Simulation summary

According to r2SCAN + SOC, U$_3$PbCs$_4$O$_{12}$ (Im-3m) has a valence-band spin splitting Δ$_v$ of 0.00 meV, an α (VB spin splitting) of 0.00 eV Å, a magnitude of the conduction-band spin splitting of 0.00 meV and a conduction-band spin-splitting coefficient α of 0.00 eV Å.
At the r2SCAN + SOC level, GaAlS3 (Pnma) shows a valence-band spin splitting Δ$_v$ of 0.00 meV, an α (VB spin splitting) of 0.00 eV Å, a magnitude of the conduction-band spin splitting of 0.00 meV and a conduction-band spin-splitting coefficient α of 0.00 eV Å.
According to r2SCAN + SOC, ZnLiRbCl$_4$ (P2$_1$/m) has a valence-band spin splitting Δ$_v$ of 0.00 meV, an α (VB spin splitting) of 0.00 eV Å, a magnitude of the conduction-band spin splitting of 0.00 meV and a conduction-band spin-splitting coefficient α of 0.00 eV Å.
According to r2SCAN + SOC, PbThAs$_2$O$_8$ (C2/m) has a valence-band spin splitting Δ$_v$ of 0.00 meV, an α (VB spin splitting) of 0.00 eV Å, a magnitude of the conduction-band spin splitting of 0.00 meV and a conduction-band spin-splitting coefficient α of 0.00 eV Å.